Computed values

When Ba3SrO8 (Fmmm) is calculated with DFT (r2SCAN) (remark: doubtful: the cell and its end members may not have kept one structure), the mixing energy relative to SrO2 and BaO2 in the Immm structure is 9.853 meV/atom.